DFT results

SCAN run on SrPd2As2 (P4/nmm) (remark: doubtful: it includes the strain energy of another functional's geometry) finished: formation enthalpy = -0.88 eV atom⁻¹
LAK run on Ga2AlSb3 (P3m1), 17% unlike-species pairs, P3m1 ordering (remark: doubtful: it includes the strain energy of another functional's geometry) finished: formation enthalpy = -0.26 eV atom⁻¹
PBE run on In5AlN4P2 (Cm), uniaxial strain ∥ [100]: +3.6% finished: strain-induced change in total energy = 7.988 meV/atom, uniaxial stress (tension positive) = 4.046 GPa
PET-OMat-S (machine-learned potential) run on Ti2Ag (I4/mmm), uniaxial strain ∥ [110]: +3% (remark: without LO-TO splitting) finished: highest optical phonon frequency at Γ = 284 cm⁻¹
PBEsol run on VSeTe, free-standing 2D crystal finished: total magnetic moment per atom = 0.30 μB per atom
PBE run on CrCoNi2B4 (Pm) finished: crystallographic density Dx = 6.960 g/cc, average nearest-neighbor distance ⟨dNN⟩ = 1.964 angstrom, a = 4.030 angstrom, lattice parameter b = 2.994 angstrom, unit cell dimension c = 5.370 angstrom, β angle of the conventional unit cell = 90.91 deg
PBEsol run on PtNiSi (P63/mmc) finished: crystallographic density Dx = 12.59 g/cc, average nearest-neighbor distance ⟨dNN⟩ = 2.421 angstrom, a = 3.980 angstrom, unit cell dimension c = 5.421 angstrom, mean Pt-site bond distance (CN = 14) = 2.674 angstrom
PBE run on La3Ni4Si4 (Immm) finished: maximum local spin moment = 0.000 Bohr magnetons
AM05 run on PbZnTe2 (R3m) finished: formation enthalpy = -0.18 eV atom⁻¹
rev-vdW-DF2 run on B20 CoGe (P213) finished: lowest ω_opt(Γ) (< 0 if imaginary) = 132.6 cm⁻¹
MACE-MPA-0 (machine-learned potential) run on Cd3SeTe2 (Cm), uniaxial strain ∥ [001]: -0.5% finished: volume = 34.4 A^3/atom
GFN1-xTB (tight binding) run on Si3C5 (P-43m), -0.75% (001) biaxial strain finished: volume = 9.6 A^3/atom
HSE06@PBE run on SnGeO4 (I-4m2) finished: calculated VBM–CBM gap = 2.74 eV
rev-vdW-DF2 run on SiGe (P-3m1), -1.2% (0001) biaxial strain (remark: doubtful: the gap is so narrow that the bands may be crossed or inverted) finished: calculated Eg^dir = 0.514 eV
PBE+D3(BJ) run on Mo4SSe4Te3 (P3m1), +1% biaxial strain in the (0001) plane finished: volume = 21.3 A^3/atom
PBE+U run on Rb2KGdCl6 (Fm-3m) finished: volume = 36.4 A^3/atom